Q: What does r²SCAN+rVV10 give for TlZnMoO4(OH) in Pna21?
A: The net magnetic moment is 0.00 μB per atom.